Ni5SbP (P4/mmm) by r²SCAN => unscreened free-carrier plasma energy ħω_p 4.39 eV, lowest principal unscreened plasma frequency 4.30 eV, −ε′/ε″ (633 nm) 0.26, α_s (opaque sample) 42 %, visible transmittance T_vis at a film thickness of 10 nm 31 %, average interband contribution to Im(ε) in the 800–2500 nm range 30
Y3Ir2Pd (Cmmm) by r²SCAN => unscreened free-carrier plasma energy ħω_p 5.06 eV, lowest principal unscreened plasma frequency 3.93 eV, energy of the lowest plasmon mode 10.98 eV, −ε′/ε″ (633 nm) 0.64, α_s (opaque sample) 39 %, visible transmittance T_vis at a film thickness of 10 nm 42 %
B32 LiCd by r²SCAN => unscreened free-carrier plasma energy ħω_p 7.46 eV, energy of the lowest plasmon mode 2.68 eV, width of the transparent region above the plasmon frequency 0.00 eV, −ε′/ε″ (633 nm) 5.1, α_s (opaque sample) 19 %, visible transmittance T_vis at a film thickness of 10 nm 69 %
MgAu5Sb (P4/mmm) by r²SCAN => unscreened free-carrier plasma energy ħω_p 7.38 eV, lowest principal unscreened plasma frequency 7.28 eV, −ε′/ε″ (633 nm) 1.7, α_s (opaque sample) 20 %, visible transmittance T_vis at a film thickness of 10 nm 31 %, spectral width of the hyperbolic regime 0.00 eV
Sc3Zr3CuTe2 (P-62m) by r²SCAN => unscreened free-carrier plasma energy ħω_p 2.53 eV, lowest principal unscreened plasma frequency 1.92 eV, energy of the lowest plasmon mode 16.43 eV, α_s (opaque sample) 49 %, visible transmittance T_vis at a film thickness of 10 nm 31 %, spectral width of the hyperbolic regime 0.00 eV
Y3Zr4 (P63/m) by r²SCAN => unscreened free-carrier plasma energy ħω_p 2.29 eV, lowest principal unscreened plasma frequency 2.06 eV, energy of the lowest plasmon mode 14.22 eV, −ε′/ε″ (633 nm) 0.17, α_s (opaque sample) 40 %, visible transmittance T_vis at a film thickness of 10 nm 21 %
BaMgZnAl2 (Imm2) by r²SCAN => unscreened free-carrier plasma energy ħω_p 4.48 eV, energy of the lowest plasmon mode 11.04 eV, −ε′/ε″ (633 nm) 0.08, α_s (opaque sample) 42 %, visible transmittance T_vis at a film thickness of 10 nm 22 %, spectral width of the hyperbolic regime 0.00 eV
Nb2VPt (P42/mmc) by r²SCAN => unscreened free-carrier plasma energy ħω_p 2.74 eV, lowest principal unscreened plasma frequency 2.44 eV, energy of the lowest plasmon mode 13.71 eV, −ε′/ε″ (633 nm) 0.14, α_s (opaque sample) 34 %, visible transmittance T_vis at a film thickness of 10 nm 14 %